{"compound": "trigonal Sr2YO3", "space_group": "#164", "system": "ordering with P-3m1 symmetry, 17% of pairs unlike", "method": "HISS+SOC", "remark": "doubtful: it includes the strain energy of another functional's geometry", "energy relative to the P-3m1 ordering with 33% unlike pairs [meV atom⁻¹]": 4.010}
{"compound": "Al3SbAs2", "space_group": "P-3m1", "system": "P3m1 order with 33% unlike pairs", "method": "DFT-LDA", "remark": "doubtful: it includes the strain energy of another functional's geometry", "energy relative to the P-3m1 ordering with 33% unlike pairs [meV atom⁻¹]": 3.129}
{"compound": "trigonal Y3As2Bi", "space_group": "#164", "system": "ordering with P3m1 symmetry, 33% of pairs unlike", "method": "MACE-MPA-0 (machine-learned potential)", "remark": "doubtful: a label or description may not fit the structure that was computed", "energy relative to the P-3m1 ordering with 33% unlike pairs [meV atom⁻¹]": 0.048}
{"compound": "trigonal Ba3OS2", "space_group": "#164", "system": "ordering with P3m1 symmetry, 17% of pairs unlike", "method": "r2SCAN0", "remark": "doubtful: it includes the strain energy of another functional's geometry", "energy relative to the P-3m1 ordering with 33% unlike pairs [meV atom⁻¹]": -1.518}
{"compound": "trigonal In3AsSb2", "space_group": "#164", "system": "ordering with P3m1 symmetry, 17% of pairs unlike", "method": "HSE06 hybrid DFT", "remark": "doubtful: it includes the strain energy of another functional's geometry", "energy relative to the P-3m1 ordering with 33% unlike pairs [meV atom⁻¹]": -1.098}
{"compound": "Sr2MgTe3", "space_group": "P-3m1", "system": "P3m1 order with 17% unlike pairs", "method": "DFT-LDA", "remark": "doubtful: it includes the strain energy of another functional's geometry", "energy relative to the P-3m1 ordering with 33% unlike pairs [meV atom⁻¹]": 3.949}
{"compound": "trigonal Sn3SeTe2", "space_group": "#164", "system": "ordering with P-3m1 symmetry, 17% of pairs unlike", "method": "HSE06 hybrid DFT", "remark": "doubtful: it includes the strain energy of another functional's geometry", "energy relative to the P-3m1 ordering with 33% unlike pairs [meV atom⁻¹]": -0.197}
{"compound": "trigonal Pb3S2Te", "space_group": "#164", "system": "ordering with P3m1 symmetry, 33% of pairs unlike", "method": "r2SCAN meta-GGA", "energy relative to the P-3m1 ordering with 33% unlike pairs [meV atom⁻¹]": 0.052}
{"compound": "trigonal Ba2PbS3", "space_group": "#164", "system": "ordering with P-3m1 symmetry, 17% of pairs unlike", "method": "DFT (PBEsol)", "energy relative to the P-3m1 ordering with 33% unlike pairs [meV atom⁻¹]": 0.631}
{"compound": "trigonal SrY2S3", "space_group": "#164", "system": "ordering with P3m1 symmetry, 33% of pairs unlike", "method": "r2SCAN-L", "remark": "doubtful: it includes the strain energy of another functional's geometry", "energy relative to the P-3m1 ordering with 33% unlike pairs [meV atom⁻¹]": 5.967}